Computed values

CoGaV2 (#71)
functional: vdW-DF2
density of states within about 0.2 eV of the Fermi level: 1.099 states/eV per atom
mean Fermi velocity: 2.332 10⁵ m/s

AlInMn2 (#123)
functional: r²SCAN
density of states within about 0.2 eV of the Fermi level: 0.564 states/eV per atom
mean Fermi velocity: 4.544 10⁵ m/s
spin polarisation near the Fermi level: -45.20 %
largest spin moment on one atom: 3.228 μB

CrPt6Ru2 (#12), using the CrRu2Rh6 cell parameters
functional: r2SCAN+rVV10
density of states within about 0.2 eV of the Fermi level: 1.056 states/eV per atom

BaMn2NdO5 (#123)
functional: HSE
density of states within about 0.2 eV of the Fermi level: 0.067 states/eV per atom
spin polarisation near the Fermi level: 89.63 %
largest spin moment on one atom: 4.092 μB

Al2CoMnPt2Ti2 (#115)
functional: HISS
density of states within about 0.2 eV of the Fermi level: 0.045 states/eV per atom
spin polarisation near the Fermi level: 94.79 %
largest spin moment on one atom: 1.863 μB

Au4CaPt2 (#139), ε = +2.4% along [110], all other strain components zero
functional: HSE
density of states within about 0.2 eV of the Fermi level: 0.311 states/eV per atom
energy relative to the unstrained cell: 6.753 meV/atom
uniaxial stress, positive in tension: 4.571 GPa

La2Cu2AlGa5 (Amm2), -2.4% uniaxial strain along [001]
functional: GGA-PBEsol
density of states within about 0.2 eV of the Fermi level: 0.370 states/eV per atom
energy relative to the unstrained cell: 2.972 meV/atom
uniaxial stress, positive in tension: -1.895 GPa

Ag3Nb5 (#35)
functional: HSE
density of states within about 0.2 eV of the Fermi level: 0.672 states/eV per atom